When ordered Mg0.25Zn0.75O (P3m1, #156) is calculated with DFT-PBE, the cell length a is 3.288 Å and the c lattice constant is 10.50 Å.